Computed values

- A15 Cr$_{3}$Ru: DFT-PBEsol mean atomic volume 11.9 Å3/atom
- Al5 La2 Rh3 (010) [Ibam]: DFT-r2SCAN work function 3.63 eV
- As1 O2 Tl1 [Cc]: DFT-HSE06 theoretical lowest direct bandgap 3.72 eV, bandgap calculated with spin–orbit coupling (SOC) 3.22 eV
- Ca1 Cd1 F8 Na1 Y1 [I-4m2]: DFT-r2SCAN compression modulus 87 GPa
- C2 Nb3 Sn2 Ti1 [P3m1], He$_{\mathrm{i}}$: DFT-r2SCAN net cell magnetic moment change ΔM for one added He atom 0.00 μB
- Ni2 Pd1 [I4/mmm], Cu$_{\mathrm{i}}$: DFT-r2SCAN (remark: with one Ni atom pushed out of its site) effective volume of one added copper atom 19.3 Å3
- KCd2Ge2 [I4/mmm], face: (0 0 1): DFT-r2SCAN E$_{surf}$ of the energetically most favourable (001) termination 0.35 J/m², (001) work function for the energetically most favorable termination 1.91 eV
- As2 Cu1 Ga3 Se2 (001) [P-4m2]: DFT-r2SCAN ionization potential (IP) 5.79 eV
- Pd8 Pu1 (101) [I4/mmm]: DFT-r2SCAN work function 4.62 eV
- Be1 Bi1 Hf1 [P4/nmm]: r²SCAN+rVV10 ρ$_{calc}$ 10.34 g/cm^3, energy above the convex hull of competing phases 517 meV/atom, cohesion energy 4.15 eV atom⁻¹, density of states at the Fermi level 0.72 per eV per atom
- Ag3 Rb1 Te2 (001) [C2/m]: DFT-r2SCAN specific surface energy 0.22 J/m²
- Fe1 Ni4 Zn3 [P4/mmm]: DFT-r2SCAN (remark: the magnetic order is undecided) largest site-resolved magnetic moment 3.13 μB, saturation magnetic polarisation J$_{s}$ 0.00 T, magnitude of the spin polarisation of the Fermi-level density of states 0.00 %, ferromagnetic stabilization energy relative to the lowest competing magnetic order -2 meV per magnetic atom
- HgGaSbTe [R3m]: HSE06+D3 formation enthalpy -0.18 eV atom⁻¹
- Hf1 N8 Ti7 [Fm-3m], V$_{\mathrm{N}}^{0}$, under nitrogen-rich conditions: DFT-r2SCAN formation energy 2.91 eV
- C4 Ga1 Zr6 [Cmcm]: DFT-r2SCAN mean atomic volume 15.2 Å3/atom
- Ni1 Ti1 Zn2 (211) [F-43m], NSP calculation: DFT-r2SCAN specific surface energy 1.94 J/m²